Simulation summary

crystal & case & method & remark & result \\
\hline
an O vacancy near the interface of SiO2 on the polar faces of Al0.25Ga0.75N & 1.1 Å into the amorphous SiO2 from interface 2, the N face, (000-1), of Al0.25Ga0.75N against SiO2, total charge +1, reaction: Si-H-Si → Si-Si + H on a nearby anion & HISS + transition-state theory with a kT/h prefactor & one path at one site in one model; not checked against measurements & log10 of the ZPE-corrected forward rate constant in s⁻¹ at 125 °C -23.8; log10 of the ZPE-corrected forward rate constant in s⁻¹ at 400 °C -8.5; log10 kr (s⁻¹, ZPE-corrected, T = 125 °C) -6.6; log10 kr (s⁻¹, ZPE-corrected, T = 400 °C) 1.6 \\
La(H3SiO4)2(H2O)6⁺ (aq) & square antiprismatic, singlet, ligand bound by 2 O, protonated at O ×6; ligand, in any protonation state: silicate & B3LYP-D4/C-PCM with no outer waters & - & highest harmonic vibrational frequency 3843 cm^-1 \\